Simulation summary

Compound, Space group, Case, Method, Remark, Result
Cu3Al5, Pmm2, -0.75% uniaxial strain along [001], EAM (force field), -, strain energy E_s 0.407 meV per atom; σ_uniaxial (tensile > 0) -1.239 GPa
Sn3GeTe3Se, "R3m, no. 160", -3% (0001) biaxial strain, DFT-PBEsol, -, strain energy E_s 9.923 meV per atom; average in-plane stress (tensile positive) -1.613 GPa
SnWO5, Pmc21, -1% uniaxial strain along [001], MACE-MPA-0 (machine-learned potential), -, strain energy E_s 0.165 meV per atom; σ_uniaxial (tensile > 0) -0.303 GPa
beta-tungsten diphosphide, -, -0.5% (100) biaxial strain, CHGNet 0.3.0 (machine-learned potential), -, strain energy E_s 0.347 meV per atom; average in-plane stress (tensile positive) -0.740 GPa
TiMo5, "P4/mmm, no. 123", -2% uniaxial strain parallel to [100], DFT-PBE, -, strain energy E_s 6.690 meV per atom; σ_uniaxial (tensile > 0) -6.760 GPa
GeSc2Se2Te2, I-4m2, -0.8% biaxial strain in the (001) plane, DFT-PBEsol, -, strain energy E_s 2.005 meV per atom; average in-plane stress (tensile positive) -1.390 GPa
Ga2AlAs3, "Imm2, no. 44", -1.5% (001) biaxial strain, GFN1-xTB (tight binding), -, strain energy E_s 2.861 meV per atom; average in-plane stress (tensile positive) -1.343 GPa
TiPtS2Se2, "P-3m1, no. 164", "(0001) biaxial strain, ε_∥ = +3%, ε_⊥ = 0", rev-vdW-DF2, -, strain energy E_s 17.43 meV per atom; average in-plane stress (tensile positive) 4.510 GPa
NbP, I41md, -3% biaxial strain in the (001) plane, revPBE, -, strain energy E_s 33.43 meV per atom; average in-plane stress (tensile positive) -11.20 GPa
Sn3PbSe2Te2, "I4/mmm, no. 139", -1.5% (001) biaxial strain, MACE-MPA-0 (machine-learned potential), -, strain energy E_s 4.905 meV per atom; average in-plane stress (tensile positive) -1.764 GPa
ordered Hf0.75Ti0.25O2, "P2/m, no. 10", +1% (100) biaxial strain, DFT-PBE, -, strain energy E_s 2.225 meV per atom; average in-plane stress (tensile positive) 3.034 GPa
Ga2SiTe, P3m1, +1% biaxial strain in the (0001) plane, PET-OMat-S+D3(BJ) (machine-learned potential), -, strain energy E_s 1.966 meV per atom; average in-plane stress (tensile positive) 1.211 GPa
HfSnSSe3, P3m1, +1% biaxial strain in the (0001) plane, MACE-MPA-0+D3(BJ) (machine-learned potential), -, strain energy E_s 1.962 meV per atom; average in-plane stress (tensile positive) 1.250 GPa
WMo3Se2Te6, P3m1, +0.75% uniaxial strain along [0001], rVV10, -, strain energy E_s 0.202 meV per atom; σ_uniaxial (tensile > 0) 0.343 GPa
IrCu3Al8, "C222, no. 21", +1% (001) biaxial strain, DFT-r2SCAN, doubtful, strain energy E_s 1.858 meV per atom
RhHgPb4, "I422, no. 97", "uniaxially strained by +1.5% along [100], zero transverse strain", PET-OMAD-S (machine-learned potential), -, strain energy E_s 1.446 meV per atom; σ_uniaxial (tensile > 0) 1.225 GPa
NbAs (niobium monoarsenide), "I41md, no. 109", -3% (100) biaxial strain, DFT-PBEsol, -, strain energy E_s 25.57 meV per atom; average in-plane stress (tensile positive) -8.029 GPa
Fe5CoNi4, "P2/m, no. 10", +0.5% (001) biaxial strain, PET-OMat-S (machine-learned potential), -, strain energy E_s 0.628 meV per atom; average in-plane stress (tensile positive) 1.755 GPa
ordered Hg0.5Zn0.5Se, "R3m, no. 160", +1% (0001) biaxial strain, PET-OMat-S (machine-learned potential), -, strain energy E_s 1.475 meV per atom; average in-plane stress (tensile positive) 0.863 GPa
BiTaSe4, -, "ultrathin sheet, uniaxially strained in-plane by -1%, normal to a shortest lattice vector", PET-OMat-S (machine-learned potential), -, strain energy E_s 0.611 meV per atom; uniaxial stress as force per unit width (positive for tension) -0.462 N/m
AgCu, "P3m1, no. 156", -2.25% (11-20) biaxial strain, PET-OMAD-S (machine-learned potential), -, strain energy E_s 6.989 meV per atom; average in-plane stress (tensile positive) -3.258 GPa
wolframite-type magnesium wolframate, "P2/c, no. 13", -2% (010) biaxial strain, DFT-PBEsol, -, strain energy E_s 7.933 meV per atom; average in-plane stress (tensile positive) -5.613 GPa
HfSnS2Se2, -, "ultrathin sheet, -1.5% equibiaxial in-plane strain", PET-OMat-S (machine-learned potential), -, strain energy E_s 4.436 meV per atom; mean in-plane 2D stress (positive = tensile) -1.201 N/m
TaW2Mo, "P2/m, no. 10", +2% uniaxial strain parallel to [010], SevenNet-0 (machine-learned potential), -, strain energy E_s 2.882 meV per atom; σ_uniaxial (tensile > 0) 2.852 GPa
wurtzite CdTe, P63mc, "+1% uniaxial strain along [1-100], other dimensions held", SevenNet-0 (machine-learned potential), -, strain energy E_s 0.539 meV per atom; σ_uniaxial (tensile > 0) 0.473 GPa
YScAlN3, "P3m1, no. 156", -1.2% uniaxial strain parallel to [1-100], PET-OMAD-S (machine-learned potential), -, strain energy E_s 1.460 meV per atom; σ_uniaxial (tensile > 0) -3.601 GPa
rhombohedral barium titanium oxide, "R3m, no. 160", +4.5% (0001) biaxial strain, PET-MAD-S 1.6+D3(BJ) (machine-learned potential), -, strain energy E_s 44.15 meV per atom; average in-plane stress (tensile positive) 11.01 GPa
Mo2S2SeTe, "P3m1, no. 156", "(0001) biaxial strain, ε_∥ = +2.4%, ε_⊥ = 0", PET-OMat-S+D3(BJ) (machine-learned potential), -, strain energy E_s 15.34 meV per atom; average in-plane stress (tensile positive) 5.040 GPa
K2Sb2Al2O7, "P-3m1, no. 164", shear strain of +1.2% between the [1-100] and [0001] directions, DFT-PBEsol, -, strain energy E_s 0.065 meV per atom; shear stress τ 0.105 GPa
ordered Ge0.75Sn0.25, "P-3m1, no. 164", -0.8% (0001) biaxial strain, DFT-PBEsol, -, strain energy E_s 1.661 meV per atom; average in-plane stress (tensile positive) -1.175 GPa
MnCoPt3Ni3, "P-4m2, no. 115", -2.25% (001) biaxial strain, PET-OMat-S (machine-learned potential), -, strain energy E_s 11.28 meV per atom; average in-plane stress (tensile positive) -6.387 GPa
tetragonal La-4310, -, +0.5% uniaxial strain parallel to [001], SevenNet-l3i5 (machine-learned potential), -, strain energy E_s 0.152 meV per atom; σ_uniaxial (tensile > 0) 0.747 GPa